Simulation summary

* Y3Mn2Ru4 (space group P-1): DFT (r2SCAN) ωp 2.60 eV, root mean square (RMS) electron velocity on the Fermi surface 2.67 ×10⁵ m/s, ρλ 21.3 ×10⁻¹⁶ Ω m², minimum plasma energy ħω_p 2.00 eV, ħω_p (max) 3.20 eV, ρλ product along the best axis 14.7 ×10⁻¹⁶ Ω m²
* YAlB4 (space group Pbam): DFT (r2SCAN) ωp 4.02 eV, root mean square (RMS) electron velocity on the Fermi surface 7.44 ×10⁵ m/s, ρλ 24.2 ×10⁻¹⁶ Ω m², minimum plasma energy ħω_p 3.19 eV, ħω_p (max) 5.29 eV, ρλ product along the best axis 14.8 ×10⁻¹⁶ Ω m²